First-principles data

Compound  Space group  Case  Method  Net spin moment (charge -2) [μB]
monoclinic ZrO2  P21/c  Sc on Zr's site next to Y on Zr's site  HSE06  0